First-principles data

With PBEsol ΔSCF on r2SCAN+rVV10 geometries, we obtain for a Sn atom (in C2H7O3Sn; bonded to 3 O, and to 2 O of the surface) of the adsorbed product of the step O-Sn(OMe)3* + H2O → O-Sn(OH)(OMe)2* + MeOH (earlier: Sn(OMe)4 monomer binds at O-H and loses OMe as MeOH) on hydroxylated wurtzite ZnO(0001), with 5.6 bridging OH per nm² (coverage 0.92 per nm²) (remark: not checked against measurements; the slab has an unscreened polarization field; the product may have lower forms) a core-level Sn 3d5/2 binding-energy shift (relative to Sn bonded to 4 O in gaseous Sn(OMe)4) of -3.14 eV. With all-electron r2SCAN ΔSCF on r2SCAN+rVV10 geometries, we obtain for a Sn atom (bonded to 4 F) of gaseous tin tetrafluoride (SnF4) (molecule in vacuo) a core-level Sn 3d5/2 binding-energy shift (relative to Sn bonded to 4 C in gaseous SnMe4) of 4.81 eV. Calculations on a Sn atom (bonded to 4 O, and to Cu of the surface) of intact adsorbed Sn(OMe)4 on pristine Cu(111) (θ = 1.14 nm⁻²) with r2SCAN ΔSCF on r2SCAN+rVV10 geometries (remark: not checked against measurements; partly dissociated, with a bond stretched by over 18%) yield a core-level Sn 3d5/2 binding-energy shift (relative to Sn bonded to 4 O in gaseous Sn(OMe)4, after adding the adsorbate-free surface's work function) of -2.51 eV, an initial-state part of the Sn 3d5/2 shift (relative to Sn bonded to 4 O in gaseous Sn(OMe)4, after adding the adsorbate-free surface's work function) of 0.21 eV and a final-state (screening) part of the Sn 3d5/2 shift (relative to Sn bonded to 4 O in gaseous Sn(OMe)4, after adding the adsorbate-free surface's work function) of -2.72 eV. With r2SCAN ΔSCF on r2SCAN+rVV10 geometries, we obtain for a Sn atom (in Cl2Sn; bonded to 2 Cl, and to Co of the surface) of reacted SnCl4 (split into Cl2Sn (on Co and Si) and 2 × Cl (on Co and Si)) on clean Si-Co-Si trilayer-terminated CoSi$_{2}$(111) (θ = 0.91 nm⁻²) (remark: not checked against measurements; other products may be lower) a shift in Sn 3d5/2 core ionisation energy (binding energy plus adsorbate-free surface work function) relative to tin attached to 4 Cl in SnCl$_{4}$ gas of -3.81 eV, a tin 3d5/2 chemical shift (initial-state part, relative to tin bonded to 4 Cl in SnCl$_{4}$ vapour, after adding the work function of the surface without adsorbates) of -1.18 eV and a final-state (FS) term of the Sn 3d5/2 CLS (ref. Sn bound to 4 Cl in SnCl$_{4}$ gas, adsorbate-free surface WF added) of -2.63 eV.